Calculated properties

With DFT-r2SCAN, we obtain for the recoil ejection of ZnCl from the surface of initially bare wurtzite ZnO(10-10), then modified (O replaced by 2 Cl: 4.5 per nm²) (kick along the outward normal to the group ZnCl as a whole with ligands that it shared with its neighbours, which has 1 Zn-O, 2 Zn-Cl and 1 Cl-Zn bonds to the surface and whose Zn lies 1.23 Å below the highest atom, 1.34 nm² cell at 0 K) a mean Bader charge of the Cl bonded to it (before the kick) of -0.59 e, a mean Bader charge of the O bonded to it (before the kick) of -1.26 e and a mean Bader charge of the Zn bonded to it (before the kick) of 1.20 e.